Computed values

Compound & Symmetry & Case & Functional & ω at 50% κ$_{ph}$ accumulation [cm^-1] & ω at 90% κ$_{ph}$ accumulation [cm^-1] \\
\hline
lithium disilicate & #60 & at 600 K & DFT-r2SCAN & 80 & 334 \\
NaGdO$_{2}$ & #141 & at 300 K & DFT-r2SCAN & 47 & 233 \\
vanadium pentoxide & #62 & at 300 K & r2SCAN+rVV10 & 76 & 384 \\
MgNiMn3O8 & R-3m, #166 & absolute temperature 600 K & r2SCAN+U & 92 & 292 \\
Zn$_{2}$Sn$_{2}$Sb$_{3}$P & #5 & at 600 K & r2SCAN+rVV10 & 35 & 79 \\
CuZnSnO$_{4}$ & #74 & at 300 K & DFT-r2SCAN & 61 & 143 \\
KAs$_{4}$O$_{6}$Br & #191 & at 300 K & r2SCAN+rVV10 & 94 & 232 \\
Zn$_{2}$GeTe$_{4}$ & #121 & at 600 K & r2SCAN+rVV10 & 29 & 63 \\